DFT results

an Y<sub>2</sub>Se<sub>3</sub>(10-11) slab in R-3c (11.7 Å film) was studied in r2SCAN, where its E<sub>surf</sub> equals 0.87 J/m². The (110) surface of MnP-type PdGe in Pnma (9.1 Å film) was studied in r2SCAN, where its E<sub>surf</sub> equals 1.28 J/m². an Au<sub>6</sub>Ag<sub>2</sub>Zn<sub>3</sub>(100) slab in C2/m (4.6 Å film) was studied in r2SCAN+SOC (remark: doubtful: it includes the strain energy of another functional's geometry), where its E<sub>surf</sub> equals 1.04 J/m². an Ag<sub>2</sub>SnSe<sub>3</sub>(010) slab in Fdd2 (19.2 Å film) was studied in r2SCAN (remark: doubtful: it includes the strain energy of another functional's geometry), where its E<sub>surf</sub> equals 0.32 J/m². an ordered InP<sub>0.25</sub>As<sub>0.5</sub>Sb<sub>0.25</sub>(100) slab in I-42m (15.4 Å film) was studied in HSE06 (remark: doubtful: it includes the strain energy of another functional's geometry), where its E<sub>surf</sub> equals 0.96 J/m². Within r2SCAN, a Ni<sub>2</sub>AuIn<sub>2</sub>(100) slab in P4/mbm (13.7 Å film) is found to have an E<sub>surf</sub> of 1.45 J/m². Within PBEsol, a Na<sub>2</sub>IrO<sub>4</sub>(001) slab in C2/m (15.7 Å film) (remark: doubtful) is found to have an E<sub>surf</sub> of 0.40 J/m². a Mg<sub>5</sub>Rh<sub>6</sub>Cu(001) slab in Immm (19.4 Å film) was studied in r2SCAN, where its E<sub>surf</sub> equals 1.72 J/m². Within PET-OMAD-S (machine-learned potential), a MgNb<sub>2</sub>Ir<sub>3</sub>(110) slab in P4/mmm (4.1 Å film) is found to have an E<sub>surf</sub> of 2.28 J/m². an ordered Hg<sub>0.4</sub>Zn<sub>0.6</sub>Te(100) slab in I-4m2 (6.6 Å film) was studied in PET-OMAD-S+D3(BJ) (machine-learned potential), where its E<sub>surf</sub> equals 0.50 J/m². an ordered HfSb<sub>0.25</sub>As<sub>0.25</sub>P<sub>0.5</sub>(11-20) slab in P-6m2 (3.7 Å film) was studied in PBEsol, where its E<sub>surf</sub> equals 1.39 J/m². Within N12, the (001) surface of ScPd4Au5 in P-1 (18.2 Å film) (remark: doubtful: it includes the strain energy of another functional's geometry) is found to have an E<sub>surf</sub> of 1.28 J/m². a MgCdHgTe<sub>3</sub>(010) slab in Cm (9.2 Å film) was studied in r2SCAN+rVV10 (remark: doubtful: it includes the strain energy of another functional's geometry), where its E<sub>surf</sub> equals 0.35 J/m². Within PBEsol, an ordered PdGe<sub>0.5</sub>Si<sub>0.5</sub>(110) slab in P4mm (19.3 Å film) is found to have an E<sub>surf</sub> of 0.84 J/m². Within r2SCAN, a Ba<sub>2</sub>ThAg<sub>2</sub>Se<sub>5</sub>(100) slab in C2/m (19.0 Å film) is found to have an E<sub>surf</sub> of 0.51 J/m². a Hf<sub>5</sub>Te<sub>4</sub>(101) slab in I4/m (10.5 Å film) was studied in HSEsol (remark: doubtful: it includes the strain energy of another functional's geometry), where its E<sub>surf</sub> equals 1.31 J/m². The (100) surface of Al5P2AsSb2 in Imm2 (8.2 Å film) was studied in PET-OMAD-S (machine-learned potential), where its E<sub>surf</sub> equals 0.72 J/m². a Rb<sub>2</sub>Te<sub>5</sub>(001) slab in C2/m (5.1 Å film) was studied in PBEsol, where its E<sub>surf</sub> equals 0.19 J/m². a PtPb<sub>2</sub>(100) slab in I4/mcm (10.5 Å film) was studied in HISS+SOC (remark: doubtful: it includes the strain energy of another functional's geometry), where its E<sub>surf</sub> equals 0.28 J/m². a RuRhCo(100) slab in I4mm (9.2 Å film) was studied in PET-OMat-S (machine-learned potential), where its E<sub>surf</sub> equals 2.47 J/m². an AuCuIn(001) slab in I4/mmm (20.4 Å film) was studied in r2SCAN, where its E<sub>surf</sub> equals 0.76 J/m². a MnFeAs(110) slab in F-43m (9.6 Å film) was studied in MS-PBEl (remark: doubtful: it includes the strain energy of another functional's geometry), where its E<sub>surf</sub> equals 1.62 J/m². Within SevenNet-l3i5 (machine-learned potential), the (001) surface of Zr4CuSe4S4 in F-43m (10.4 Å film) is found to have an E<sub>surf</sub> of 0.40 J/m². an ordered CuIn<sub>0.5</sub>Al<sub>0.5</sub>Te<sub>2</sub>(100) slab in I-42m (12.2 Å film) was studied in PET-OMAD-S (machine-learned potential), where its E<sub>surf</sub> equals 0.57 J/m².